{"formula": "Cd2SSe", "sg": "P-6m2", "xc": "PBEsol on HSE06 bands with spin–orbit coupling", "electron mobility at 300 K (mean over directions) [cm²/(V s)]": 665.9, "electron mobility at 300 K (in the basal plane) [cm²/(V s)]": 686.5, "electron mobility at 300 K (along c) [cm²/(V s)]": 624.5, "hole mobility at 300 K (mean over directions) [cm²/(V s)]": 24.57, "hole mobility at 300 K (in the basal plane) [cm²/(V s)]": 34.33, "hole mobility at 300 K (along c) [cm²/(V s)]": 5.053}
{"formula": "L12 TiPd3", "xc": "PBEsol", "mean Fermi velocity [10⁵ m/s]": 2.535, "shear modulus (Hill average) [GPa]": 100.5, "Young's modulus (Hill average) [GPa]": 259.7, "elastic constant C11 [GPa]": 302.6, "elastic constant C12 [GPa]": 161.4, "elastic constant C44 [GPa]": 127.3}
{"formula": "rock-salt magnesium sulphide", "sg": "Fm-3m", "case": "+3% [110]/[001] shear strain", "xc": "MACE-MPA-0 (machine-learned potential)", "energy relative to the unstrained cell [meV/atom]": 2.709, "shear stress [GPa]": 1.635}
{"formula": "trigonal ordered Ga0.5Al0.5N", "sg": "P3m1", "xc": "PBEsol", "lattice constant a [Å]": 3.146, "lattice constant c [Å]": 5.097, "density [g/cm³]": 4.739, "mean distance to the nearest neighbour [Å]": 1.909}